First-principles data

intermediate 1 for oxidative attack of H₂O₂ on the Ga-P bond of Ga(OH)₂(H₂O)-PH₂ (GaP model cluster) in aqueous solution, 3 further explicit waters, etchant at 1 mol/L, multistep oxidation; at this point: with the bond whole and a new group other than water on the metal by B3LYP-D4/C-PCM -> d(Ga–P) for the bond to the leaving group 2.329 Å